Crystal & System & Functional & Shortest Hf-O bond distance [Å] & Largest bond length d(Hf–O) [Å] & d(Hf–N_ads) [Å] \\
\hline
hydroxylated ($\bar{1}$11) surface of monoclinic HfO$_2$ with 2.3 terminal and 2.3 bridging OH groups per nm² & surface Hf atom (bonded to 6 O, and to N of the adsorbate; 1.8 Å below the adsorbate-free surface's top heavy atom) beside intact adsorbed tBuNH2, at a coverage of 0.76/nm² & r2SCAN+rVV10 & 2.08 & 2.25 & 2.41 \\